Calculated properties

reaction in which H2O2 in water oxidizes the cadmium–tellurium bond of the CdTe model cluster Cd(OH)(H2O)2-TeH, 3 further explicit waters, etchant at 1 mol/L, multistep oxidation by r2SCAN-D4/SMD//B3LYP-D4 (remark: this method missed its lab check; a structure keeps a stray imaginary mode; includes the metal's uptake of water; the metal may hold too few waters) → Gibbs energy of the sixth intermediate relative to the separated reactants (with the bond whole and a new group other than water on the metal after the oxidant has split, 25 °C) -205.3 kJ/mol, Gibbs energy of the seventh transition state relative to the separated reactants (Cd-O forms and Cd-Te breaks, 25 °C) -173.3 kJ/mol, Gibbs energy of the product complex relative to the separated reactants (25 °C) -178.5 kJ/mol